Computed values

Task: estimate the transition-state theory on rev-vdW-DF2//r²SCAN+rVV10 result for the reaction [C5H9O2]* + Ru(tmm)(CO)3 → [C5H9O2]Ru(tmm)(CO)2* + CO (Ru(tmm)(CO)3 = tricarbonyl(trimethylenemethane)ruthenium) at a full inhibitor layer of pivalic acid (bound by tBuCOOH + OH* → C5H9O2* + H2O; 2.8 per nm²) on amorphous SiO2 with 4.1 OH per 100 Å² of surface (at a gas pressure of 10 Pa, in a 1.45 nm² simulation cell) (remark: not checked against measurements; an unconfirmed saddle; one patch of a glass that a learned potential made; the slab has a lower form; with estimated vibrations).
Answer: log10 of the site-normalised net rate (s⁻¹) at 150 °C, parallel reactions not considered -20.7, log10 of the site-normalised net rate (s⁻¹) at 250 °C, parallel reactions not considered -17.1 and log10 of the site-normalised net rate (s⁻¹) at 350 °C, parallel reactions not considered -14.6